Computed values

When H loss from cyclo[C(CC)CCHCHCHCH]* to the surface, giving cyclo[C(CC)CCCHCHCH]* + H*, on Ru(10$\bar{1}$5) is calculated with r2SCAN+rVV10//rev-vdW-DF2 (remark: the same calculation in rev-vdW-DF2 missed its lab check), the activation energy from the adsorbed reactant is 0.68 eV.

We ran r2SCAN+rVV10//rev-vdW-DF2 on C$_{2}$H$_{2}$* dissociation to CHC* + H* at the (110) surface of molybdenum (remark: the same calculation in rev-vdW-DF2 missed its lab check) and found that its activation energy from the adsorbed reactant is 1.12 eV and its saddle-point energy with respect to the gaseous reactant is -3.34 eV.

When the reaction CHCHCHCCHC* → CCHCHCCHC* + H* on Rh(111) is calculated with rev-vdW-DF2 (remark: this method missed its lab check), the activation energy from the adsorbed reactant is 0.34 eV.

We ran r2SCAN+rVV10//rev-vdW-DF2 on IrH(CO)$_{2}$* dissociation to Ir(CO)$_{2}$* + H* at the (111) surface of iridium (remark: the same calculation in rev-vdW-DF2 missed its lab check) and found that its activation energy from the adsorbed reactant is 0.18 eV.